Computed values

Q: What does r2SCAN give for zinc at the gallium position next to nitrogen at the oxygen position (ZnGa–NO) in β-Ga2O3 (space group C2/m, No. 12) (charge 0, on the O site with 3 Ga at 1.84 to 1.94 Å and the Ga site with 4 O at 1.84 to 1.87 Å, atom: Zn with 3 O at 1.90 to 1.97 Å and 1 N at 2.00 Å, part of the defect)?
A: The Bader charge of Zn (ground state) is 1.27 e.

Task: estimate the r2SCAN on r2SCAN+rVV10 geometries result for a surface Zn atom (bonded to 4 O; 1.3 Å below the adsorbate-free surface's top heavy atom; one of 2 alike) beside intact adsorbed BF3 on hydroxylated wurtzite ZnO(0001), with 5.6 bridging OH per nm² (coverage 0.92 per nm²) (remark: the slab has an unscreened polarization field; a bond of the surface opens).
Answer: Bader charge of Zn (ground state) 1.30 e, Bader charge of Zn (with the core hole, counting its charge) 1.88 e and range of the initial-state Zn 2p3/2 shifts over the like atoms (highest less lowest) 0.23 eV